DFT results

Si dangling bond (backed by three C) with added O near the interface of nitrided SiO2 on the polar faces of 4H-SiC, 0.7 Å into the 4H-SiC from interface 1, the Si face, (0001), of 4H-SiC against nitrided SiO2 by HISS (remark: one site in one model; the site was built around H, so may be tight; a lower structure may be missing; the passivant also bonds to other atoms; a nearby site is lower; a lower state of another sort isn't counted; not checked against measurements) => binding energy (positive if bound) relative to a free O atom (charge +1 before and after) 3.02 eV, binding energy (positive if bound) relative to a free O atom (Fermi level at the VBM of 4H-SiC) 3.02 eV